Task: estimate the r2SCAN result for Na2Ca2F7 [P-4m2].
Answer: me* in the ab plane 30 m_e and me*[001] 0.59 m_e

Q: What does r2SCAN+rVV10 give for LiSrSb [Pnma]?
A: The electron effective mass along the b axis is 0.20 m_e, the effective electron mass in the a direction is 0.84 m_e and the me*[001] is 1.2 m_e.